Calculations on the (0 1 0) facet of Ga7BN8 (Cm, No. 8) (N-terminated, with Ga4N2 beneath, from the bulk band edges) with r2SCAN yield an IP of 5.7 eV.
With r²SCAN+rVV10 with HSE06 band edges, we obtain for Rb_i in Rb3Pr3P4S16 (P-1, No. 2) (at the defect's most favorable μ limit) (remark: further charges may be stable) a formation energy in the +1 charge state with the Fermi level at the valence band maximum of -1.10 eV.
With r²SCAN with HSE06 band edges, we obtain for V_Ta in Ta2Pt3Se8 (Pbam, No. 55) (at the defect's most favorable μ limit) a formation energy in the +1 charge state with the Fermi level at the valence band maximum of 2.93 eV, a formation energy in the 0 charge state with the Fermi level at the valence band maximum of 3.28 eV, a formation energy in the -1 charge state with the Fermi level at the valence band maximum of 3.97 eV, a formation energy in the -2 charge state with the Fermi level at the valence band maximum of 5.17 eV, a formation energy in the -3 charge state with the Fermi level at the valence band maximum of 6.59 eV and a formation energy in the -4 charge state with the Fermi level at the valence band maximum of 8.12 eV.
Calculations on Nb_Zr in Sr7Zr(BO3)6 (R-3, No. 148) with r²SCAN with HSE06 band edges yield an unpaired-spin count for q = +1 of 0.00, an unpaired-spin count for q = 0 of 1, an unpaired-spin count for q = -1 of 2 and an unpaired-spin count for q = -2 of 3.
Calculations on the W_Hf–Sc_Hf center in monoclinic hafnium oxide (P2_1/c, No. 14) with HSE06 yield a total magnetic moment in charge state +2 of 1 μ_B, a total magnetic moment in charge state +1 of 0 μ_B, a total magnetic moment in charge state 0 of 1 μ_B, a total magnetic moment in charge state -1 of 2 μ_B and a total magnetic moment in charge state -2 of 3 μ_B.
Calculations on the (10-10) facet of Mn3Ni (P6_3/mmc, No. 194) (MnNi-terminated, with 2 Mn beneath) with r2SCAN yield a work function φ of 4.5 eV.
Calculations on Mn2Br3F (C2/m) with r²SCAN+U+rVV10 yield a magnetization M of 0.0 Bohr magnetons per atom.
Calculations on the (1 0 0) facet of CoPd3Cu2 (P4/mmm, No. 123) (CoCu2-terminated, with 3 Pd beneath and, on the other side, terminated by 3 Pd, with CoCu2 beneath) with r2SCAN yield an average surface formation energy of 1.81 J/m² and an average tensile surface stress (τ11 + τ22)/2 of 1.4 N/m.
Calculations on the (1 1 0) facet of VNiP (Pnma, No. 62) (P-terminated, with Ni beneath) with r2SCAN yield a directionally averaged tensile surface stress of 1.9 N/m.
With r2SCAN, we obtain for a dilute Sn impurity in famatinite-type Cu3SbSe4 (remark: it replaces Sb; with a chemical potential of -0.5 eV for the replaced atom) a heat of solution with respect to the pure elemental solute of -1.46 eV.
With r²SCAN+rVV10 with HSE06 band edges, we obtain for Mg_In in Mg2In2Se5 (P-3m1, No. 164) an unpaired-spin count for q = +1 of 0.00, an unpaired-spin count for q = 0 of 1 and an unpaired-spin count for q = -1 of 0.00.
Calculations on the (0 1 0) facet of La2HfVN5 (Cmc2_1, No. 36) (N-terminated, with N beneath, from the bulk band edges) with HSE06 yield an EA of 4.1 eV.
Calculations on N_S in GeSb4S7 (P2_1/m, No. 11) (Wyck. 2e, frac. coords [0.26, 0.25, 0.46]) with HSE06 yield a charge-state transition level (+/-) referenced to the VBM of 0.62 eV and a charge-state transition level (+/-) under the CBM of 1.00 eV.
With r2SCAN, we obtain for the (10-11) surface of MoAl5 (P321) (ending in Al (out of 7 Al) over half a plane of Al, Al (out of Mo2Al3), Al (out of 6 Al), half a plane of Al, Al (out of MoAl2), Mo (out of MoAl), 3 Al (out of 5 Al), Al, Al (out of MoAl2), Mo (out of MoAl), half a plane of Al, 4 Al (out of 6 Al), Al, Mo2Al2 (out of Mo2Al3), half a plane of Al, 4 Al (out of 7 Al) and 2 Al) a work function φ of 4.2 eV.
Calculations on the (001) surface of YCuOTe (P4/nmm) (ending in half a plane of Cu over Te, from the bulk band edges) with HSE06 yield an IP of 5.1 eV.
Calculations on Tb2SiCl2 (P-3m1, No. 164) with r²SCAN+rVV10 yield a formation enthalpy of -1.9 eV atom⁻¹.